Calculated properties

Ti3Au on a Ge(111) substrate
functional: r²SCAN with HSE06 band edges
remark: this method failed its lab check
electron Schottky barrier: 0.31 eV
hole Schottky barrier: 0.34 eV

Pt(110) contact to 1L-SnO
functional: r²SCAN+rVV10 with HSE06 band edges
remark: the sheet didn't stay whole; this method failed a lab check: a barrier's change between two contacts, against spectra
electron Schottky barrier: 2.568 eV
hole Schottky barrier: 1.42 eV

cubic ErSb(100) on top of hexagonal BeO(10-10)
functional: r²SCAN+rVV10 with HSE06 band edges
remark: this method failed a lab check: a barrier's change between two metals on one substrate; 4f levels left out
electron Schottky barrier: 4.61 eV
hole Schottky barrier: 4.98 eV

Ga2O3(100) (β-gallia type)–Ca(001) interface
functional: r²SCAN+rVV10 with HSE06 band edges
electron Schottky barrier: -0.32 eV

Mg on O-terminated diamond(111)
functional: r²SCAN with HSE06 band edges
remark: this method failed its lab check
electron Schottky barrier: 4.20 eV
hole Schottky barrier: 1.09 eV

cubic ScAl3(100) on top of TiO2(100) (P42/mnm)
functional: r²SCAN+rVV10 with HSE06 band edges
remark: this method failed a lab check: a barrier's change between two metals on one substrate
electron Schottky barrier: 0.47 eV
hole Schottky barrier: 2.91 eV

hexagonal WC(10-10) on top of 4H SiC(10-10)
functional: r²SCAN+rVV10 with HSE06 band edges
remark: this method failed a lab check: a barrier's change between two metals on one substrate
electron Schottky barrier: 1.24 eV
hole Schottky barrier: 1.90 eV

ErSi on a GaN(10-10) substrate
functional: r²SCAN with HSE06 band edges
remark: this method failed its lab check; 4f levels left out
electron Schottky barrier: 0.88 eV
hole Schottky barrier: 2.28 eV